Computed values

| Crystal | Space group | Case | Method | Remark | Formation energy [eV] |
|---|---|---|---|---|---|
| SrBe₂P₂ | I4/mmm | V_P⁰ center, 25-atom cell, μ_i = μ_i(pure element) | PET-MAD-S 1.6 (machine-learned potential) | - | 3.3 |
| Ag₂Cr₃TaS₈ | P2/m | Hᵢ⁰ center, 28-atom cell, μ_i = μ_i(pure element) | r²SCAN+rVV10 | not the ground state; doubtful: it includes the strain energy of another functional's geometry | 2.2 |
| RuRh₄ | C2/m | Ru_Rh⁰ center, Rh-rich case, periodic cell with 30 atoms | N12 | doubtful: it includes the strain energy of another functional's geometry | 0.0 |
| LaRu | P6₃/mmc | Cᵢ⁰ center, 32-atom cell, μ_i = μ_i(pure element) | DFT-HSE06 | doubtful: it includes the strain energy of another functional's geometry | 1.0 |